Calculated properties

According to r²SCAN, the (100) surface of NiPSe (Pbcn) has a *COOH adsorption energy ΔE from r2SCAN of 0.35 eV, a *HCOO adsorption energy ΔE from r2SCAN of -0.04 eV and a r2SCAN adsorption energy difference (COOH minus HCOO) of 0.38 eV.